Relaxed structures from a DFT study of O on P's site next to Si on Ga's site in GaP (F-43m)

They can include metastable forms, forms that only their symmetry keeps from distorting, and reference structures, such as a clean host or a free molecule. Many lattices were held, and may come from another functional. Learned potentials proposed many of the starting structures, and made any amorphous part.

A supercell with the defect (107 Ga, 1 O, 107 P and 1 Si atoms, charge -1, net moment 1 μB), relaxed in HSE06:
216
Lattice="0 0 16.3558 0 16.3559 0 -16.3559 0 0" pbc="T T T"
Ga -16.354 0.011 0.019
Ga -10.897 0.004 0.011
Ga -5.447 0.011 0.022
Ga -13.631 2.726 0.01
Ga -8.168 2.732 0.022
Ga -2.719 2.731 -0.002
Ga -10.913 5.454 0.021
Ga -8.167 8.182 0.019
Ga -10.897 10.916 0.007
Ga -5.453 10.905 0.01
Ga -13.62 13.637 0.008
Ga -8.175 13.638 0.01
Ga -2.726 13.62 0.021
P -1.325 4.088 1.333
P -14.974 6.854 1.304
P -4.098 6.861 1.331
P -1.327 9.557 1.312
P -14.999 1.382 1.383
P -9.543 1.374 1.378
P -4.075 1.383 1.377
P -12.303 4.111 1.383
P -6.795 4.102 1.377
P -9.537 6.815 1.373
P -12.262 9.54 1.362
P -6.799 9.538 1.383
P -4.068 12.232 1.383
P -14.994 12.27 1.363
P -9.536 12.27 1.374
P -12.266 14.999 1.374
P -6.805 14.992 1.378
P -1.363 14.995 1.373
Si -0.125 8.049 2.484
Ga -2.569 5.623 2.6
Ga -13.632 0.012 2.736
Ga -8.162 0.017 2.738
Ga -2.716 0.014 2.742
Ga -10.925 2.737 2.737
Ga -8.163 5.462 2.743
Ga -10.907 8.17 2.736
Ga -13.714 10.818 2.712
Ga -8.168 10.905 2.736
Ga -10.926 13.609 2.734
Ga -5.442 13.61 2.737
Ga -0.009 13.624 2.736
Ga -16.329 2.776 2.768
Ga -5.363 2.815 2.754
Ga -13.696 5.441 2.779
Ga -5.407 8.212 2.77
Ga -2.744 10.838 2.783
O -1.195 6.951 2.948
P -15.183 9.346 3.973
P -12.302 1.396 4.104
P -6.772 1.406 4.08
P -1.36 1.388 4.095
P -9.542 4.094 4.09
P -3.94 4.237 4.071
P -12.284 6.811 4.087
P -6.79 6.818 4.096
P -9.54 9.536 4.09
P -12.323 12.211 4.071
P -6.79 12.24 4.104
P -1.367 12.246 4.087
P -14.999 14.993 4.09
P -9.548 14.992 4.087
P -4.084 14.992 4.09
P -15.147 4.238 4.176
P -3.951 9.394 4.182
Ga -10.924 0.01 5.438
Ga -13.714 2.81 5.417
Ga -2.392 7.756 5.409
Ga -13.712 8.114 5.443
Ga -5.376 10.83 5.413
Ga -0.066 10.812 5.44
Ga -10.926 10.886 5.445
Ga -13.649 13.606 5.444
Ga -8.174 13.618 5.438
Ga -5.446 0.009 5.451
Ga -0.004 0.013 5.452
Ga -8.169 2.731 5.451
Ga -2.697 2.778 5.475
Ga -10.915 5.451 5.454
Ga -5.398 5.481 5.475
Ga -0.392 5.787 5.451
Ga -8.164 8.174 5.453
Ga -2.727 13.617 5.454
P -15.001 1.383 6.809
P -9.544 1.361 6.804
P -4.084 1.38 6.801
P -12.287 4.094 6.81
P -6.797 4.094 6.8
P -15.034 6.793 6.846
P -9.543 6.815 6.808
P -12.318 9.519 6.773
P -6.795 9.535 6.809
P -1.391 9.473 6.825
P -15.017 12.211 6.771
P -4.084 12.245 6.808
P -9.552 12.259 6.799
P -12.278 14.982 6.798
P -6.817 14.991 6.804
P -1.363 14.991 6.807
P -1.364 4.093 6.877
P -4.076 6.815 6.869
Ga -0.005 13.602 8.15
Ga -13.638 0.005 8.154
Ga -2.725 0.008 8.168
Ga -10.915 2.729 8.16
Ga -5.453 2.725 8.178
Ga -0.012 2.726 8.192
Ga -2.762 5.415 8.22
Ga -13.645 5.461 8.177
Ga -8.17 5.452 8.167
Ga -16.336 8.197 8.202
Ga -10.929 8.173 8.153
Ga -5.446 8.166 8.187
Ga -13.641 10.892 8.166
Ga -8.173 10.896 8.154
Ga -2.716 10.873 8.162
Ga -10.907 13.628 8.164
Ga -5.448 13.618 8.16
Ga -8.182 16.352 8.169
P -12.269 1.358 9.529
P -6.821 1.357 9.538
P -14.99 4.084 9.55
P -9.54 4.086 9.527
P -12.262 6.813 9.545
P -1.366 6.811 9.546
P -9.55 9.538 9.515
P -4.093 9.542 9.548
P -12.271 12.263 9.525
P -6.82 12.266 9.53
P -1.367 12.262 9.534
P -14.997 14.981 9.514
P -9.545 14.99 9.534
P -4.092 14.993 9.527
P -1.365 1.346 9.556
P -4.114 4.063 9.586
P -6.829 6.813 9.55
P -14.981 9.553 9.569
Ga -10.906 0.002 10.898
Ga -13.627 2.722 10.9
Ga -8.182 2.725 10.899
Ga -2.73 2.705 10.919
Ga -5.473 5.448 10.917
Ga -10.893 5.454 10.897
Ga -0.003 5.452 10.899
Ga -13.615 8.18 10.908
Ga -8.193 8.176 10.897
Ga -2.725 8.174 10.899
Ga -16.354 10.918 10.906
Ga -10.899 10.904 10.886
Ga -5.455 10.907 10.899
Ga -13.63 13.634 10.886
Ga -8.177 13.629 10.897
Ga -2.724 13.634 10.891
Ga -0.001 16.337 10.898
Ga -5.453 16.351 10.899
P -4.095 1.347 12.283
P -14.99 1.351 12.261
P -9.542 1.362 12.268
P -12.253 4.083 12.26
P -6.83 4.083 12.283
P -1.362 4.082 12.267
P -14.986 6.814 12.262
P -9.54 6.814 12.274
P -4.097 6.816 12.266
P -12.25 9.545 12.267
P -6.826 9.545 12.26
P -1.364 9.548 12.261
P -14.99 12.284 12.266
P -9.541 12.267 12.262
P -4.095 12.28 12.26
P -12.268 14.993 12.262
P -6.817 14.992 12.268
P -1.365 14.988 12.272
Ga -13.627 0 13.634
Ga -8.175 0.003 13.633
Ga -16.352 2.719 13.621
Ga -10.898 2.727 13.638
Ga -5.456 2.722 13.637
Ga -13.617 5.45 13.612
Ga -2.731 5.448 13.619
Ga -8.185 5.453 13.644
Ga -16.351 8.183 13.611
Ga -10.891 8.183 13.634
Ga -5.459 8.181 13.622
Ga -13.614 10.922 13.61
Ga -8.178 10.907 13.633
Ga -2.728 10.916 13.612
Ga -16.352 13.64 13.635
Ga -10.9 13.635 13.626
Ga -5.451 13.636 13.638
Ga -2.725 16.346 13.643
P -12.264 1.363 15.001
P -6.816 1.362 15.007
P -1.358 1.362 14.995
P -14.973 4.083 14.973
P -9.543 4.09 15.015
P -4.088 4.09 14.992
P -12.256 6.811 14.983
P -6.816 6.822 14.996
P -1.36 6.819 14.97
P -9.534 9.543 15.007
P -14.979 9.555 14.961
P -4.096 9.562 14.973
P -12.261 12.274 14.995
P -6.816 12.271 15
P -1.368 12.275 14.986
P -14.993 15 15.007
P -9.539 14.996 14.997
P -4.089 14.991 15.015
Ga -16.345 5.446 16.314
Ga -13.595 8.212 16.312
Ga -2.732 8.191 16.313
Ga -16.322 10.935 16.316
Ga -5.448 5.46 16.354
